First-principles data

(101) surface of α-cristobalite SiO2 with 4.9 Q³ silanols/nm², band of the Si-O stretch of O bonded to Ga and Si (mixed with the Ga-O stretch of O bonded to Ga and Si; one mode per cell) at the reacting site before the step Ga-O-H* + HfCl4 → Ga-O-HfCl3* + HCl (earlier: GaMe3 binds at O-H and loses Me as CH4, then H2O replaces the grafted group's Me with OH, releasing CH4 (twice)), 1.6 nm² per periodic cell by PBEsol (remark: such values missed their lab check in r2SCAN+rVV10; another conformer than in r2SCAN+rVV10) => harmonic wavenumber 1045 cm-1